Compound & Case & Functional & Remark & Result \\
\hline
a-HfO$_{2}$ (6.7 OH/nm²) & reaction O-H* + HfCl4 → O-HfCl3* + HCl at a full inhibitor layer of bis(dimethylamino)dimethylsilane (bound by SiMe2(NMe2)2 + H* → SiC4H12N* + C2H7N; 1.7 per nm²), 1.19 nm² cell, gas at 10 Pa & transition-state theory on r2SCAN+rVV10 & not checked against measurements; one patch of a glass that a learned potential made; other bonds change too; with estimated vibrations & log10 of the reverse rate constant in s⁻¹ (250 °C) -3.1; Arrhenius activation energy of desorption of the gaseous product (250 °C) 0.30 eV; log10 of the prefactor of desorption of the gaseous product in s⁻¹ (250 °C) 14.2; log10 of the rate constant of desorption of the gaseous product in s⁻¹ (250 °C) 11.3 \\
bare TiN(100) & reaction tBuCOOH → O2CtBu* + H* (by O-H scission, with the H going to the surface's N; tBuCOOH = pivalic acid), 1.16 nm² cell & r2SCAN+rVV10 & not checked against measurements & reaction energy (from the separated reactants to the adsorbed products) -2.02 eV \\